amorphous phase of CaMgSi2O6, reaction Ca-O + NH3 → Ca-NH2 + H-O of one molecule with one Ca-O bond, one representative 2.36 Å Ca–O bond, attacked Ca bonded to 6 O, leaving O bonded to 1 Si, 1 Mg and 1 Ca at 104° and 129° to the bond by r2SCAN+rVV10 (remark: a learned potential made the glass; other bonds change too; the attacked bond doesn't fully break) → zero-point correction to the transition-state energy (relative to the free gas and the empty glass) 0.05 eV, zero-point correction to the reaction energy (from the free gas and the empty glass) 0.10 eV
hydroxylated wurtzite ZnO(0001) surface with 5.6 OH per nm² in bridge sites, surface Zn atom (bonded to 4 O, and to O of the adsorbate; 1.1 Å below the adsorbate-free surface's top heavy atom; one of 4 alike) beside reacted HCOOH (split into OH (on Zn) and CHO (on O and Zn)), coverage 0.92 × 10¹⁴ cm⁻² by r2SCAN ΔSCF on r2SCAN+rVV10 geometries (remark: the slab has an unscreened polarization field; other products may be lower) → final-state (screening) part of the Zn 2p3/2 shift (relative to the substrate's own line) 0.37 eV
Si-O bond-breaking step in wet etching of Ga silicate by aqueous HF plus H3O⁺ (cluster model SiF3-OGa(OH)2(H2O)), associative mechanism, 3 additional explicit waters, preformed etchant complex at 1 mol/L by PBE0-D3(BJ)/SMD//B3LYP-D4 (remark: this method missed its lab check; the metal has fewer neighbors than in many solids, so may react far more easily than its film; the metal may hold too few waters; forms with a further bridge, which can be much lower, were left out) → Gibbs energy barrier at 25 °C (largest rise from the reactants or any minimum reached first) 40.4 kJ/mol, log10 of the Eyring rate per bond in s⁻¹ (25 °C, 1 mol/L of preassociated etchant) 5.7
amorphous In-Zn oxide (In:Zn = 1:3), Zn atom (bonded to 4 O; 2.75 Å from the defect) (the higher in coupling of 2 such) at interstitial H (charge -1; as a hydroxyl; nearest metals Zn at 2.4 Å, Zn at 2.4 Å, Zn at 2.7 Å, Zn at 2.8 Å and Zn at 2.9 Å) by LAK on r2SCAN geometries (remark: such values missed their lab check; a learned potential made the glass; it may ionize in a larger cell; metals trap two of the electrons, and in HSE06 such forms are almost never as stable as charge +1; includes a lasting rearrangement of the glass) → quadrupole coupling C_Q of ⁶⁷Zn 30.5 MHz
third transition state in the aqueous cleavage of the Si-N bond of Si(SiH3)2(NH2)-NHSiH3 (a cluster model of silicon-rich nitride) by HF2⁻, 3 further explicit waters, etchant at 1 mol/L, associative path; at this point: H transfer by ωB97M-V/SMD//B3LYP-D4 → Si-N Wiberg bond order (bond to the leaving group) 0.51, intrinsic atomic orbital charge on the central Si 1.22 e, intrinsic atomic orbital charge on the leaving N -1.04 e
T-phase (P4mm) KNbO3 (001) layer between two grounded V (001) contacts, 16 cation planes thick, ending in NbO2 below and KO above, bcc V strained to fit the film, abrupt single-domain model, polarized away from the top interface by r2SCAN+rVV10 (remark: not checked against measurements; the electrode is strained by up to 5.8%; carriers spilled into the film in r2SCAN+rVV10, so barriers and fields reflect a pinned band edge, not the interface) → out-of-plane zero-field polarization of the structure in the film's middle 38.6 μC/cm²
reaction Rh(acac)(CO)2* → Rh(acac)(CO)* + CO* on Rh(211) precovered with 7.3 CO per nm², 1.78 nm² cell, acac: acetylacetonate by optB88-vdW//rev-vdW-DF2 (remark: the same calculation in rev-vdW-DF2 missed its lab check on clean surfaces' barriers) → activation barrier from the adsorbed reactant 0.22 eV, energy of the transition state relative to the gas-phase reactant -2.17 eV
α-cristobalite SiO2(101) surface with 4.9 single silanol groups per nm², band of the Si-O stretch of OH bonded to Si (mixed with the bend of OH bonded to Si; motion of the slab's own bonds; 8 modes per cell) at the reacting site before the step O-H* + SiPh(OMe)3 → O-SiPh(OMe)2* + MeOH, 1.6 nm² per periodic cell by rev-vdW-DF2 (remark: such values missed their lab check in r2SCAN+rVV10) → harmonic wavenumber (intensity-weighted mean) 898 cm-1
zinc-blende GaP (space group F-43m), Pd on Ga's site, charge 0, spin 3/2, about Td symmetry, nucleus: Pd with 4 P at 2.36 Å, part of the defect and with the most spin by PBEsol on HSE06 geometries (remark: transition-metal guests' couplings missed their lab check; the ground state is unsure; the orbital term is left out, and may be large) → axial ¹⁰⁵Pd hyperfine coupling b (A∥ = a + 2b) 0.00 MHz
clean Au(111), ordered monolayer of the amine C6H7N (R-NH2 → RNH2*, R = phenyl), Γ = 3.92 molecules nm⁻², 2/cell by optB88-vdW on rev-vdW-DF2 geometries (remark: this kind of calculation missed its lab check; such changes were mostly too negative; noisy by about 0.05 eV; without the herringbone reconstruction; not every molecule is bonded to the surface) → change in work function on coating -1.34 eV
clean Mo(110), band of the antisymmetric C-H stretch of CH3 bonded to N (2 modes per cell) at the reacting site before the step NMe2* + H* → HNMe2 (earlier: HNMe2 dissociates at a bond to H), 1.1 nm² per periodic cell by r2SCAN+rVV10 (remark: such values missed their lab check in r2SCAN+rVV10) → harmonic wavenumber (intensity-weighted mean) 3028 cm-1, anharmonic wavenumber (Morse estimate) 2876 cm-1, harmonic wavenumber with D in place of H 2246 cm-1
SnF4(001), reaction Sn* + 4 F* + 4 HNMe2(g) → Sn vacancy + Sn(NMe2)4(g) + 4 HF(g) at a top Sn atom (originally bonded to 6 F), 1.65 nm² cell by RPBE//r2SCAN+rVV10 (remark: r2SCAN+rVV10 missed its lab check on which materials etch) → overall reaction energy per atom removed 4.42 eV
α-alumina (space group R-3c), Rh at the Al position (Rh_Al), charge -3, spin 1/2, about C1 symmetry, nucleus: Al with 3 O at 1.78 Å, 2.29 Å from the atom with the most spin by DD-PBE0 on HSE06 geometries (remark: this charge is never the stable one; the isotropic part lacks core polarization) → isotropic ²⁷Al hyperfine coupling a -63.5 MHz, axial ²⁷Al hyperfine coupling b (A∥ = a + 2b) -1.95 MHz
third transition state in the aqueous cleavage of the Si-Ge bond of SiH3-GeH3 (a cluster model of SiGe) by OH⁻ with N(CH3)4⁺, 3 further explicit waters, etchant at 1 mol/L, its parts already together, associative path; at this point: H transfer by B3LYP-D4/C-PCM → Si-Ge distance (bond to the leaving group) 4.138 Å, magnitude of the imaginary frequency 1347 cm-1
individual Fe atom on the (0001) surface of Os by transition-state theory on r2SCAN+rVV10 (remark: this method missed its lab check on barriers) → rate per path of hopping in the easiest direction (25 °C) 3.8e+07 s⁻¹, rate per path of hopping in the easiest direction (100 °C) 3.6e+08 s⁻¹, rate per path of hopping in the easiest direction (250 °C) 4.8e+09 s⁻¹, rate per path of hopping in the easiest direction (400 °C) 2e+10 s⁻¹
Sb2Te3 (antimony telluride) (space group R-3m), tetradymite structure, uniaxial tensile stress along [2-1-10] by r2SCAN+rVV10 (remark: past the first instability in r2SCAN+rVV10) → lowest phonon frequency (over a small supercell's wavevectors without the translations, negative if imaginary, at 7.5% tensile strain) -1.40 THz, lowest phonon frequency (over a small supercell's wavevectors without the translations, negative if imaginary, at 10% tensile strain) -1.85 THz, lowest phonon frequency (over a small supercell's wavevectors without the translations, negative if imaginary, at 13.8% tensile strain) -2.41 THz, lowest phonon frequency (over a small supercell's wavevectors without the translations, negative if imaginary, at 22.5% tensile strain) -2.72 THz
F–H bond cleavage in adsorbed HF on Ir(100), leaving F* and H* by optB88-vdW//rev-vdW-DF2 (remark: the same calculation in rev-vdW-DF2 missed its lab check) → activation barrier from the adsorbed reactant 0.45 eV, energy of the transition state relative to the gas-phase reactant 0.25 eV
initially bare α-MoO3(010), after adsorbing 3.1 HCl per nm², 1.29 nm² cell by r2SCAN+rVV10 (remark: a rebuilt layer, which a real surface needn't reach; the slab may be too thin) → mean Bader charge before the modification (surface Mo bonded to 1 Cl of the added atoms) 2.80 e, mean Bader charge after the modification (surface Mo bonded to 1 Cl of the added atoms) 2.79 e, mean length of the intact back bonds to O before the modification (surface Mo bonded to 1 Cl of the added atoms) 1.875 Å, mean length of the intact back bonds to O after the modification (surface Mo bonded to 1 Cl of the added atoms) 1.845 Å
hydroxylated m-HfO2(-111) with 2.3 terminal and 2.3 bridging OH groups per nm², band of the O-H stretch of hydrogen-bonded OH bonded to two Hf (the 2nd highest in wavenumber of 3 such; one mode per cell) at the reacting site after the step O-H* + TaCl5 → O-TaCl4* + HCl, 1.3 nm² per periodic cell by rev-vdW-DF2 (remark: such values missed their lab check in r2SCAN+rVV10; the product may have lower forms) → harmonic wavenumber 3133 cm-1
MgZn7Se8 (space group F-43m), As at the Zn position (As_Zn), ordered-alloy cell, site 4b, Se coordination number 4, mean interatomic distance to these Se atoms 2.47 Å by HSE06 → distance from the As atom to its nearest neighbour, Zn (charge -1) 2.47 Å, displacement of the As atom from the lattice site (charge -1) 0.82 Å
clean Co(0001), ordered monolayer of the carboxylic acid C7HF5O2 (R-COOH → RCOO* + ½ H2, R = pentafluorophenyl), Γ = 3.81 molecules nm⁻², 2/cell by optB88-vdW on rev-vdW-DF2 geometries (remark: not checked against measurements) → reaction energy per molecule (from the uncoated surface and the gas, negative if favourable) -1.80 eV
reaction Sc(cyclo[C(CH2)CHCHCHCH])(MeCp)2* → Sc(MeCp)2* + cyclo[C(CH2)CHCHCHCH]* on Al/Sc-terminated Al3Sc(111) by rev-vdW-DF2 (remark: the surface itself rearranges) → Sc-C distance in the transition state (breaking bond) 4.06 Å, magnitude of the transition state's imaginary frequency (rigid slab) 35 cm-1, net Bader charge on the adsorbate in the transition state -1.20 e, zero-point correction to the forward barrier -0.01 eV
amorphous phase of Nb2O5, reaction Nb-O + CH3OH → Nb-OCH3 + H-O of one molecule with one Nb-O bond, min. found across such bonds by r2SCAN on r2SCAN+rVV10 geometries (remark: the same calculation in r2SCAN+rVV10 missed its lab check on reaction energies; a learned potential made the glass; the search is unsure in glasses with a metal; the attacked bond doesn't fully break) → reaction energy (from the free gas and the empty glass, negative if favourable) -0.35 eV
diamond(111), with one H on each top C atom, etch step (*C)3CH + Cl(g) → (*C)3C• + HCl(g) (Cl• taking H), 0.88 nm² cell by HSE06-D3(BJ)//r2SCAN+rVV10 with a ωB97M-V cluster correction (remark: not checked against measurements; without the halogen atom's spin-orbit coupling) → reaction energy (from the separated reactants to the separated products) 0.01 eV
reaction Cu(Me-amd)* → Cu(CH3NC(CH3)NCH2)* + H* on Al-terminated θ-CuAl2(001) precovered with 2.2 Me-amd per nm², 1.83 nm² cell, Me-amd: N,N'-dimethylacetamidinate by RPBE//rev-vdW-DF2 (remark: the layer has a lower arrangement that the search missed; the surface itself rearranges; the layer rearranges into a higher form than its reference, and a lower one may exist; any barrier to entering the layer is left out) → energy of the transition state relative to the gas-phase reactant -0.44 eV
TiAlN2 (space group I41/amd), B diffusing interstitially, via a kick-out step in which B replaces a lattice N atom by r²SCAN (remark: not checked against measurements; by separate channels that join only at a higher energy) → migration barrier for diffusion within the (001) plane (without zero-point energy) 0.68 eV, migration barrier for diffusion within the (001) plane (with zero-point energy) 0.63 eV
ferroelectric orthorhombic (Pca2_1) ZrO2 with 1.56% uncompensated oxygen vacancies (per O site), (111) thin film biaxially strained by -2%, Zr32O63 simulation cell by r2SCAN+rVV10 → mean polar displacement of the anions from their fluorite sites 0.315 Å
diamond-cubic Ge (space group Fd-3m), Ag on Ge's site by r2SCAN with HSE06 band edges (remark: an unsure finite-size correction; unreliable, as a larger cell changes the relaxation energy greatly; this method missed its lab check on levels) → relaxation energy (electron capture at charge 0) 0.14 eV
hydroxylated cubic bixbyite In2O3(111) with 3.4 bridging OH groups per nm², reaction O-SnMe(NMe2)2* + H2O → O-SnMe(NMe2)(OH)* + HNMe2 (co-reactant's ligand exchange; following O-H* + SnMe(NMe2)3 → O-SnMe(NMe2)2* + HNMe2; the grafted Sn is bonded to one O of the surface), in-plane supercell area 1.78 nm² by transition-state theory on r2SCAN+rVV10 (remark: this method missed its lab check on barriers; the barrier may be largely the molecule's release from another site) → log10 of the rate of crossing the barrier in s⁻¹ (from the gas at 1 Torr, per free site, 200 °C) 5.0, log10 of the rate of crossing the barrier in s⁻¹ (from the gas at 1 Torr, per free site, 300 °C) 4.4, log10 of the rate of crossing the barrier in s⁻¹ (from the gas at 1 Torr, per free site, 400 °C) 3.9, log10 of the rate constant of crossing the barrier in s⁻¹ (from the adsorbed state, 100 °C) 5.6, log10 of the rate constant of crossing the barrier in s⁻¹ (from the adsorbed state, 200 °C) 7.2, log10 of the rate constant of crossing the barrier in s⁻¹ (from the adsorbed state, 300 °C) 8.2
Sc/Mo co-substituted HfO2 (monoclinic, P21/c) with cation fractions of 6.25% and 3.12%, respectively, unstressed, disorder represented by a single Hf29Sc2MoO64 quasirandom cell by r2SCAN+rVV10 → effective coordination number of O 3.4, mean bond length of O 2.118 Å
Ti2AlN (space group P63/mmc), Cr at the Ti position (Cr_Ti) by PBEsol on r2SCAN geometries (remark: not checked against measurements) → solution energy (against bulk Cr and bulk Ti) 1.86 eV
short-circuited metal-insulator-metal stack (metal: Cr(001), insulator: wurtzite AlN(0001)), monodomain ferroelectric 8 cation layers thick, bcc Cr strained to be commensurate with it, sharp interfaces by LDA on r2SCAN+rVV10 geometries (remark: the same calculation in HSE06 missed its lab check; sensitive to spin) → electron barrier (interface that the polarization points away from) 2.04 eV, electron barrier (interface that the polarization points toward) 2.04 eV, hole barrier (interface that the polarization points away from) 2.29 eV, hole barrier (interface that the polarization points toward) 2.29 eV